| compound | symmetry | system | method | result |
|---|---|---|---|---|
| Fe7Ni | Pmmm | biaxial ε∥ = -0.75%, (001) plane | hybrid DFT (HSE06) | calculated band gap 0.0 eV |
| Hf4RhZr | P4/mmm | -0.5% uniaxial strain parallel to [001] | DFT (PBEsol) | reflectance at 589 nm 54.99 %; n(589 nm) 3.195; optical extinction coefficient at a wavelength of 589 nm 3.286; n(193 nm) 1.337; optical extinction coefficient at a wavelength of 193 nm 2.348 |